Calculated properties

1. YCN [C2/m, no. 12], (010) facet, 3.7 Å film: r²SCAN average nearest-neighbour interatomic distance 1.604 Å, z_max − z_min of the slab's atomic positions 2.271 Å, minimum interatomic distance 1.258 Å
2. Ge3Si5 [Cmm2], neutral Si vacancy (site 3 of 3), 32-atom cell, Ge-rich: SCAN (remark: doubtful: it includes the strain energy of another functional's geometry) E_f 3.58 eV
3. BiSbBr6 [R3], sheet, 1 layer: PBE0@PBE computed Eg 4.01 eV
4. PtPdSi2 [Pmn21]: PET-OMAD-S (machine-learned potential) VRH shear modulus G 64.37 GPa, Young's modulus E in the Hill approximation 171.8 GPa, VRH Poisson's ratio 0.334, longitudinal sound velocity vl (polycrystalline) 5.059 km/s, shear sound speed (polycrystalline) 2.524 km/s, Debye temperature from elastic wave velocities 344.2 K
5. Fe2As [P4/nmm], (001) surface, 17.3 Å film: GGA-PBEsol net magnetization 1.07 Bohr magnetons per atom
6. Mg2SnSiN4 [I-4], (100) surface, 11.8 Å film: GGA-PBEsol E_vac − E_VBM 5.27 eV
7. antimony oxysulfide (Sb2OS2), two-dimensional structure: r²SCAN lattice parameter a 4.060 Å, cell length b 10.23 Å, average nearest-neighbour interatomic distance 2.275 Å, separation of the outermost nuclei along the surface normal 3.112 Å, mean Sb–neighbor distance (3 nearest neighbors) 2.365 Å
8. HfW3O8 [Pmmm, no. 47]: r²SCAN (remark: doubtful: it includes the strain energy of another functional's geometry) formation energy from the elements -2.32 eV atom⁻¹
9. titanium monoselenide (TiSe) [Pnma, no. 62], (001) facet, 15.7 Å film: GGA-PBE average nearest-neighbour interatomic distance 2.542 Å, z_max − z_min of the slab's atomic positions 14.95 Å, minimum interatomic distance 2.502 Å
10. Mo3VS7Se [P3m1]: rev-vdW-DF2 formation energy from the elements -0.99 eV atom⁻¹
11. WMoS2Se2 [Cm], sheet, 2 layers: DFT-LDA (remark: doubtful) E_vac − E_VBM 5.40 eV
12. Sn3SSe5 [P31m, no. 157], neutral H interstitial, 27-atom cell, from the pure elements: MACE-MPA-0+D3(BJ) (machine-learned potential) E_f -0.01 eV